Calculated properties

Compound, Symmetry, Functional, Result
pyrite-type palladium diselenide, -, r2SCAN, density of states within about 0.4 eV of the Fermi level 0.542 states/eV per atom
YNiZn4, F-43m, WC, formation energy -0.2 eV/atom